Computed values

| Compound | Case | Functional | Remark | Result |
|---|---|---|---|---|
| anatase TiO2 co-doped with 2 Zn and 4 Sb on Ti sites per 12 formula units | lowest arrangement found, stress-free, space group Cc | r²SCAN+rVV10 | not checked against measurements | maximum displacement of oxygen atoms from their ideal sites 0.13 Å |
| additional C atom in a-Ru72B28 | in one cell, at the highest saddle of the easiest endless path, with nearby atoms Ru 1.92, Ru 1.96, Ru 2.01, Ru 2.03, Ru 2.05 Å away | DFT (r2SCAN) | a learned potential made the glass | Bader effective charge of C -0.71 e; rough estimate of the partial volume of carbon 9.3 Å3; displacement of the most displaced host atom (Ru) 0.61 Å |
| interstitial Au in amorphous HfO2 | EF = Eg/2 above the VBM | HSE06 on r²SCAN geometries | not checked against measurements; a learned potential made the glass | energetically favoured charge state 1 e |
| gaseous CH2I | name: iodomethyl radical | G0W0@ωB97X-D3(BJ)//ωB97X-D3(BJ) | not checked against measurements | EB of occupied level 1 (numbered from the HOMO, degenerate levels grouped) 8.5 eV; EB of occupied level 2 (numbered from the HOMO, degenerate levels grouped) 10.0 eV; EB of occupied level 3 (numbered from the HOMO, degenerate levels grouped) 10.4 eV; EB of occupied level 4 (numbered from the HOMO, degenerate levels grouped) 11.6 eV; EB of occupied level 5 (numbered from the HOMO, degenerate levels grouped) 13.1 eV; EB of occupied level 6 (numbered from the HOMO, degenerate levels grouped) 13.4 eV |